{"formula": "Ru(cyclo[CCHCHCHCHCH])(chd) adsorbed on Ru/Si-terminated CsCl-type RuSi(110)", "case": "chd: 1,3-cyclohexadiene", "xc": "r2SCAN+rVV10//rev-vdW-DF2", "remark": "the same calculation in rev-vdW-DF2 missed its lab check", "formation energy (reference species: Ru(s), CH4(g), H2(g)) [eV]": 13.31}
{"formula": "O interstitial in amorphous InGaZnO4", "case": "at a site where it rests at charge 0 as a peroxide ion, with O bonded to Ga at 1.94 Å, Ga at 2.32 Å, and O bonded to Ga at 1.89 Å, Zn at 2.27 Å, Zn at 2.36 Å, Fermi level at the conduction band minimum, against ½O2", "xc": "HISS", "remark": "a learned potential made the glass; not checked against measurements, and a related check on crystals missed; one site in one model", "formation energy of the defect in the 0 charge state [eV]": 1.04, "formation energy of the defect in the -2 charge state [eV]": -2.01}
{"formula": "Al(dmap)Cl adsorbed on Al/Ni-terminated NiAl(110)", "case": "dmap: 1-dimethylamino-2-propoxide", "xc": "RPBE//rev-vdW-DF2", "remark": "the same calculation in rev-vdW-DF2 missed its lab check", "formation energy (against Al(s), CH4(g), H2O(g), NH3(g), HCl(g) and H2(g)) [eV]": 2.71}
{"formula": "chlorine interstitial defect in amorphous In-Ga-Zn oxide of metal composition In:Ga:Zn = 1:3:2", "case": "at a site where it rests at charge -1 as a chloride ion, with Cl bonded to Ga at 2.52 Å, Ga at 2.59 Å, Zn at 2.67 Å, Fermi level at the conduction band minimum, against ½Cl2", "xc": "HSE06 (relaxed in HSE06)", "remark": "a learned potential made the glass; not checked against measurements; one site in one model", "formation energy of the defect in the -1 charge state [eV]": -0.87}
{"formula": "F_O defect in a-In-Ga-Zn-O with a cation ratio of In:Ga:Zn = 2:3:1", "case": "relative to half a molecule each of F2 and O2, electron chemical potential at the CBM, O site with original nearest neighbours Ga at 1.86, 2.06 Å and In at 2.20, 2.23 Å", "xc": "HISS", "remark": "a learned potential made the glass; not checked against measurements; one site in one model", "formation energy of the defect in the +1 charge state [eV]": 0.44}
{"formula": "Ir(C2H4)2Cp adsorbed on Ir(211)", "xc": "r2SCAN+rVV10//rev-vdW-DF2", "remark": "the same calculation in rev-vdW-DF2 missed its lab check; some starts fell apart, so it may be short-lived", "formation energy (against Ir(C2H4)2Cp(g)) [eV]": -4.28, "formation energy (reference species: Ir(s), CH4(g), H2(g)) [eV]": 7.66}
{"formula": "MoO(OH) adsorbed on the Mo(321) surface", "xc": "RPBE//rev-vdW-DF2", "remark": "the same calculation in rev-vdW-DF2 missed its lab check", "formation energy (reference species: Mo(s), H2O(g), H2(g)) [eV]": -2.03}
{"formula": "ring-closed C(CH(CH2)(CH3))CHCHC(CH3)CHCH adsorbed on ruthenium (10-15)", "xc": "rev-vdW-DF2", "remark": "this method missed its lab check", "formation energy relative to CH4(g) and H2(g) [eV]": 5.97}